tetragonal SrNiPdP2 in #119 by r2SCAN meta-GGA → average net Bader charge per Sr atom 1.37 e, average net Bader charge per Ni atom 0.11 e, average net Bader charge per Pd atom -0.29 e, average net Bader charge per P atom -0.60 e
tetragonal Y2MnPt4Ga3 in #115 by r2SCAN meta-GGA → average net Bader charge per Y atom 1.85 e, average net Bader charge per Mn atom 0.77 e, average net Bader charge per Pt atom -1.39 e, average net Bader charge per Ga atom 0.37 e
monoclinic Sr3Cu2Ag4 in #12 by r2SCAN meta-GGA → average net Bader charge per Sr atom 1.38 e, average net Bader charge per Cu atom -0.54 e, average net Bader charge per Ag atom -0.77 e
SrSn2Te4 in Cmcm by r2SCAN+rVV10 → average net Bader charge per Sr atom 1.47 e, average net Bader charge per Sn atom 0.74 e, average net Bader charge per Te atom -0.74 e
Rb4Cu3HgF12 in Im-3m by r2SCAN+U → average net Bader charge per Rb atom 0.91 e, average net Bader charge per Cu atom 1.45 e, average net Bader charge per Hg atom 1.35 e, average net Bader charge per F atom -0.78 e
monoclinic La7Ir4Pd in #8 by r2SCAN meta-GGA → average net Bader charge per La atom 1.31 e, average net Bader charge per Ir atom -1.93 e, average net Bader charge per Pd atom -1.47 e
orthorhombic La3Au9In2 in #71 by r2SCAN meta-GGA → average net Bader charge per La atom 1.71 e, average net Bader charge per Au atom -0.69 e, average net Bader charge per In atom 0.55 e
orthorhombic ZrTiMn in #74 by r2SCAN meta-GGA → average net Bader charge per Zr atom 0.92 e, average net Bader charge per Ti atom 0.34 e, average net Bader charge per Mn atom -1.25 e
hexagonal Nb7Fe6B8 in #175 by r2SCAN meta-GGA → average net Bader charge per Nb atom 1.29 e, average net Bader charge per Fe atom -0.21 e, average net Bader charge per B atom -0.97 e
K2SnSi3O9 in P63/m by r2SCAN meta-GGA → average net Bader charge per K atom 0.89 e, average net Bader charge per Sn atom 2.73 e, average net Bader charge per Si atom 3.33 e, average net Bader charge per O atom -1.61 e
monoclinic VCl2F2 in #13 by r2SCAN+U+rVV10 → average net Bader charge per V atom 2.15 e, average net Bader charge per Cl atom -0.40 e, average net Bader charge per F atom -0.67 e
LiAgPu2Se4 in P2/m by r2SCAN meta-GGA → average net Bader charge per Li atom 0.91 e, average net Bader charge per Ag atom 0.41 e, average net Bader charge per Pu atom 1.71 e, average net Bader charge per Se atom -1.19 e
monoclinic Y4CO3 in #13 by r2SCAN meta-GGA → average net Bader charge per Y atom 1.78 e, average net Bader charge per C atom -2.41 e, average net Bader charge per O atom -1.57 e
tetragonal WIrZn in #129 by r2SCAN meta-GGA → average net Bader charge per W atom 0.54 e, average net Bader charge per Ir atom -0.84 e, average net Bader charge per Zn atom 0.30 e
tetragonal ScIr3 in #139 by r2SCAN meta-GGA → average net Bader charge per Sc atom 1.64 e, average net Bader charge per Ir atom -0.55 e
triclinic La3CI5 in #2 by r2SCAN+rVV10 → average net Bader charge per La atom 1.62 e, average net Bader charge per C atom -1.42 e, average net Bader charge per I atom -0.69 e
orthorhombic Ag2Au in #63 by r2SCAN meta-GGA → average net Bader charge per Ag atom 0.15 e, average net Bader charge per Au atom -0.29 e
orthorhombic ordered Ba0.5Sr0.5Ag2 in #71 by r2SCAN meta-GGA → average net Bader charge per Ba atom 1.26 e, average net Bader charge per Sr atom 1.41 e, average net Bader charge per Ag atom -0.67 e
tetragonal Cu4AlS4 in #121 by r2SCAN meta-GGA → average net Bader charge per Cu atom 0.53 e, average net Bader charge per Al atom 2.34 e, average net Bader charge per S atom -1.11 e
orthorhombic V5Co in #65 by r2SCAN meta-GGA → average net Bader charge per V atom 0.24 e, average net Bader charge per Co atom -1.18 e
C16H12Cl4N2 in P21/c by r2SCAN+rVV10 → average net Bader charge per C atom 0.11 e, average net Bader charge per H atom 0.07 e, average net Bader charge per N atom -0.82 e, average net Bader charge per Cl atom -0.22 e
tetragonal ScHfTaO6 in #102 by r2SCAN meta-GGA → average net Bader charge per Sc atom 2.15 e, average net Bader charge per Hf atom 2.75 e, average net Bader charge per Ta atom 3.07 e, average net Bader charge per O atom -1.33 e
monoclinic MnNi4Ga in #12 by r2SCAN meta-GGA → average net Bader charge per Mn atom 0.65 e, average net Bader charge per Ni atom -0.23 e, average net Bader charge per Ga atom 0.28 e
monoclinic Y6IrTe5 in #12 by r2SCAN+rVV10 → average net Bader charge per Y atom 1.70 e, average net Bader charge per Ir atom -3.11 e, average net Bader charge per Te atom -1.42 e